Calculated properties

We ran DFT (PBEsol) on Mn substituting for Bi in Bi2O2Te (I4/mmm) (1 in 10) and found that its substitution energy is 0.0 eV.

When barium replacing niobium in M-YNbO₄ (1 out of 4) is calculated with SevenNet-l3i5 (machine-learned potential) (remark: doubtful), the substitution energy is 7.8 eV.

We ran MACE-MPA-0 (machine-learned potential) on indium replacing cadmium in BeCdGe₂As₄ (I4̄, no. 82) (1 out of 5) and found that its substitution energy is 0.1 eV.

We ran PET-OMat-S (machine-learned potential) on Rh substituting for Ti in Ti3Sn (Pm-3m) (1 in 24) and found that its substitution energy is -0.7 eV.

We ran DFT (PBEsol) on Te substituting for Bi in RbKAuBi (Ama2) (1 in 8) (remark: doubtful) and found that its substitution energy is -0.5 eV.

We ran optB88-vdW on copper replacing platinum (4-fold site) in Y₂Pt₃ZnGa₄ (C222, no. 21) (1 out of 9) (remark: doubtful: it includes the strain energy of another functional's geometry) and found that its substitution energy is 1.3 eV.

We ran DFT (PBEsol) on W substituting for Si in ilmenite-type ZnSiO3 (R-3) (1 in 8) and found that its substitution energy is 5.0 eV.

We ran DFT (r2SCAN) on Cl substituting for Se (4-fold site) in PbCd3Se2Te2 (Cm) (1 in 8) and found that its substitution energy is 0.2 eV.

When boron replacing carbon (site 2 of 3) in Hf₄Zr₃C₃N₄ (Cm, no. 8) (1 out of 9) is calculated with DFT (r2SCAN), the substitution energy is 1.1 eV.

We ran DFT (r2SCAN) on germanium replacing aluminum in fluorite-type AuAl₂ (1 out of 16) and found that its substitution energy is 1.0 eV.

When antimony replacing tellurium (next to 3 Al) in Ga₃AlTeSe₃ (P3m1, no. 156) (1 out of 6) is calculated with rVV10, the substitution energy is 1.4 eV.

We ran mBEEF on W substituting for Sc in ScHfZr2N (P2/m) (1 in 6) (remark: doubtful: it includes the strain energy of another functional's geometry) and found that its substitution energy is 0.6 eV.

When indium replacing antimony (site 2 of 2) in GeSb₂Te₄ (R3m, no. 160) (1 out of 8) is calculated with optB88-vdW (remark: doubtful: it includes the strain energy of another functional's geometry), the substitution energy is -0.4 eV.

We ran MS-B86bl on phosphorus replacing silicon (site 1 of 9) in SnGe₆Si₉ (Pm, no. 6) (1 out of 18) (remark: doubtful: it includes the strain energy of another functional's geometry) and found that its substitution energy is 0.4 eV.

When arsenic replacing tellurium (site 2 of 2) in Ga₈Te₂Se₅S (P1, no. 1) (1 out of 4) is calculated with rVV10 (remark: doubtful), the substitution energy is 0.6 eV.

When tellurium replacing selenium in plumboselite (Pb₃SeO₅) (1 out of 4) is calculated with MACE-MPA-0 (machine-learned potential) (remark: doubtful: it includes the strain energy of another functional's geometry), the substitution energy is -0.5 eV.

When gallium replacing zinc in Ir₃Zn (I4/mmm, no. 139) (1 out of 8) is calculated with r²SCAN+SOC, the substitution energy is -0.3 eV.

When scandium replacing yttrium in YCu₄ (Fmmm, no. 69) (1 out of 6) is calculated with hybrid DFT (HSE06), the substitution energy is 0.2 eV.

We ran hybrid DFT (HSE06) on iodine replacing selenium (next to 6 Pb) in Pb₃Sn₂S₃Se₂ (Cm, no. 8) (1 out of 6) (remark: doubtful: it includes the strain energy of another functional's geometry) and found that its substitution energy is 0.8 eV.

We ran hybrid DFT (HSE06) on Bi substituting for Si in orthorhombic Ba2SiO4 (Pnma) (1 in 4) and found that its substitution energy is 8.8 eV.

We ran DFT (r2SCAN) on silicon replacing phosphorus (site 2 of 2) in B₂PSb (R3m, no. 160) (1 out of 18) (remark: doubtful) and found that its substitution energy is 0.4 eV.

When oxygen replacing nitrogen (next to 1 In and 5 Sc) in Sc₄InGaN₆ (Pm, no. 6) (1 out of 12) is calculated with MACE-MPA-0 (machine-learned potential), the substitution energy is -3.0 eV.

We ran r²SCAN+rVV10 on gallium replacing beryllium in BeCdSe₂ (I4̄2d, no. 122) (1 out of 8) (remark: doubtful: it includes the strain energy of another functional's geometry) and found that its substitution energy is 2.0 eV.

We ran DFT (PBEsol) on iridium replacing platinum in BaMgPt₂Zn (I4̄m2, no. 119) (1 out of 10) and found that its substitution energy is 1.3 eV.

We ran DFT (PBEsol) on platinum replacing aluminum in B2 NiAl (1 out of 16) and found that its substitution energy is 0.6 eV.

When thallium replacing aluminum (4-fold site) in La₂Pd₄ZnAl₃ (C222, no. 21) (1 out of 9) is calculated with MACE-MPA-0 (machine-learned potential) (remark: doubtful), the substitution energy is 0.8 eV.

When cadmium replacing lithium in K₅LiSb₂ (R3̄m, no. 166) (1 out of 4) is calculated with BLYP (remark: doubtful: it includes the strain energy of another functional's geometry), the substitution energy is 0.8 eV.

When phosphorus replacing sulfur (site 3 of 4) in Hf₃NbS₈ (P3̄m1, no. 164) (1 out of 24) is calculated with rVV10, the substitution energy is 2.8 eV.

When lanthanum replacing barium in BaCu (R3̄m, no. 166) (1 out of 14) is calculated with hybrid DFT (HSE06), the substitution energy is 0.2 eV.

We ran DFT (r2SCAN) on antimony replacing titanium in Tl₃TiOF₅ (P1, no. 1) (1 out of 4) (remark: doubtful: two programs disagree under PBEsol) and found that its substitution energy is 7.3 eV.

When gallium replacing germanium in BaNi₃Ge₂ (P6₃/mmc, no. 194) (1 out of 12) is calculated with DFT (r2SCAN), the substitution energy is 0.3 eV.

We ran hybrid DFT (HSE06) on bismuth replacing arsenic in Sc₄Sb₂AsTe (P2/m, no. 10) (1 out of 4) and found that its substitution energy is 1.4 eV.